DFT results

## ordered Si₀.₅Ge₀.₅ (space group No. 2), neutral V_Ge (next to 2 Ge and 2 Si), Si-rich limit, 32-atom supercell
optB88-vdW results
remark: doubtful: it includes the strain energy of another functional's geometry
ΔEf: 2.81 eV

## In₂Ga₄AlSb₇ (space group No. 44), neutral V_Sb (next to 1 Al and 3 Ga), 28-site supercell, all Δμ = 0 relative to the elemental phases
HSE06 results
remark: doubtful: it includes the strain energy of another functional's geometry
ΔEf: 3.39 eV

## MgRh₂PdB (space group No. 123), neutral B_Pd, 30-site supercell, all Δμ = 0 relative to the elemental phases
PBEsol results
ΔEf: 0.39 eV

## Mg₃HfZr₁₂ (space group No. 123), neutral Mg_Zr (site 5 of 5), 32-site supercell, all Δμ = 0 relative to the elemental phases
r2SCAN+D3(BJ)-ATM results
ΔEf: 0.38 eV

## Hf2GaAl3 (space group R-3m), neutral Hf-on-Ga antisite, 24-atom cell, from the pure elements
rev-vdW-DF2 results
remark: doubtful: it includes the strain energy of another functional's geometry
ΔEf: 1.79 eV

## ordered In₀.₅Ga₀.₅As₀.₅Sb₀.₅ (space group No. 1), neutral As_Ga (next to 3 As and 1 Sb), 32-site supercell, all Δμ = 0 relative to the elemental phases
HSE06 results
remark: doubtful: it includes the strain energy of another functional's geometry
ΔEf: 1.68 eV

## Pt₂GaSi (space group No. 11), neutral Ga_Si, 32-site supercell, all Δμ = 0 relative to the elemental phases
r²SCAN results
ΔEf: 0.13 eV

## lutetium pyrosilicate (space group No. 92), neutral V_O (site 4 of 4), 44-site supercell, all Δμ = 0 relative to the elemental phases
rev-vdW-DF2 results
remark: doubtful: it includes the strain energy of another functional's geometry
ΔEf: 5.84 eV

## VCoSi (space group No. 166), neutral Hᵢ, 24-site supercell, all Δμ = 0 relative to the elemental phases
PBEsol results
ΔEf: -0.02 eV

## Nb₁₄VPt (space group No. 123), neutral Pt_Nb (site 2 of 5), 32-site supercell, all Δμ = 0 relative to the elemental phases
PET-OMat-S (machine-learned potential) results
ΔEf: -1.41 eV

## BaMgSi (space group Pnma), neutral Mg-on-Ba antisite, 24-atom cell, from the pure elements
HSE06 results
remark: doubtful: it includes the strain energy of another functional's geometry
ΔEf: 1.40 eV

## Y₄CNSe₂ (space group No. 10), neutral Yᵢ, 32-site supercell, all Δμ = 0 relative to the elemental phases
HSE06 results
remark: doubtful: it includes the strain energy of another functional's geometry
ΔEf: 6.22 eV

## K2TiS3 (space group C2/c), neutral Ti vacancy, 24-atom cell, from the pure elements
r²SCAN results
ΔEf: 6.51 eV

## ordered Sc₀.₄In₀.₆N (space group No. 160), neutral V_In (site 1 of 3), 30-site supercell, all Δμ = 0 relative to the elemental phases
r2SCAN+D3(BJ)-ATM results
ΔEf: 6.49 eV

## Ti₃Ta₃Si₄ (space group No. 5), neutral Ti_Ta (6-fold site), 30-site supercell, all Δμ = 0 relative to the elemental phases
PET-OMAD-S (machine-learned potential) results
ΔEf: -0.34 eV

## ordered Ga₀.₂₅Al₀.₇₅P₀.₇₅As₀.₂₅ (space group No. 6), neutral V_As, 32-site supercell, all Δμ = 0 relative to the elemental phases
WC results
remark: doubtful: it includes the strain energy of another functional's geometry
ΔEf: 3.34 eV